Computed values

fluorite-type SiO<sub>2</sub> by PBE+D2 => total energy with respect to the Ima2 structure 1158 meV per atom